DFT results

a bilayer with PtTeS on top of WS2 was studied in HSE06 with r²SCAN's spin-orbit shift, where its computed E_g(WS2) equals 2.04 eV and its computed E_g(PtTeS) equals 1.23 eV.
Hg0.6875Mg0.3125S0.3125Te0.6875/Hg0.375Cd0.625Se0.625Te0.375 on CdTe(001) was studied in HSE06 + spin-orbit coupling, where its CBO (Hg0.375Cd0.625Se0.625Te0.375 relative to Hg0.6875Mg0.3125S0.3125Te0.6875) equals -0.162 eV, its VBO (Hg0.6875Mg0.3125S0.3125Te0.6875 relative to Hg0.375Cd0.625Se0.625Te0.375) equals 0.0828 eV, its computed E_g(Hg0.6875Mg0.3125S0.3125Te0.6875) equals 0.472 eV and its computed E_g(Hg0.375Cd0.625Se0.625Te0.375) equals 0.393 eV.
Within r²SCAN+rVV10, P6/mmm AlB2(10-12) on P4/mbm Nb3Si2(100) is found to have a work of interfacial separation of 3.49 J/m^2, a shortest interatomic distance across the interface of 2.04 angstrom and a work function of AlB2 minus that of Nb3Si2 of 1.64 eV.
Within r²SCAN+rVV10 with HSE06 band edges, orthorhombic Co2Si(001)/cubic ZnTe(110) (remark: this method failed a lab check: a barrier's change between two metals on one substrate) is found to have an n-type barrier height of 0.940 eV and a p-type barrier height of 1.09 eV.
Within r²SCAN with HSE06 band edges, Yb3Ge5 on Ge(111) is found to have an n-type barrier height of 0.283 eV and a p-type barrier height of 0.369 eV.
Within r²SCAN+rVV10 with HSE06 band edges, Pnma SrHfO3(010) on P-4m2 AlGaAs2(001) [zincblende (100)], fit 2 is found to have a VBO (SrHfO3 relative to AlGaAs2) of -2.40 eV and a CBO (SrHfO3 relative to AlGaAs2) of 1.59 eV.
the interface of In0.125Ga0.875N with In0.25Ga0.75N, pseudomorphic on GaN(0001) was studied in HSE06 + spin-orbit coupling, where its CBO (In0.25Ga0.75N relative to In0.125Ga0.875N) equals -0.317 eV, its computed E_g(In0.125Ga0.875N) equals 2.75 eV and its computed E_g(In0.25Ga0.75N) equals 2.30 eV.
cubic Cu(100)/cubic KF(100) was studied in r²SCAN+rVV10 (remark: this method failed a lab check: work of separation), where its work of interfacial separation equals 0.326 J/m^2.